Computed values

## Ca5CuO6(131) surface [C2/m], Ca5CuO6 termination above Ca5CuO6
r²SCAN results
tensile surface stress averaged over directions: 2.1 N/m

## MgTa2O6 [Pbcn], interstitial O, in the growth that favours it most
r2SCAN with HSE06 band edges results
formation energy with Fermi level in mid gap: 2.91 eV

## Ba2MnO6Te(110) surface [Fm-3m], 2 O termination above Ba2MnTeO2
r2SCAN+U results
surface energy: 1.14 J/m2

## ScxY1−xAlO3 (x = 0.75) [Pnma], random substitutional alloy
HSE results
calculated band gap: 6.56 eV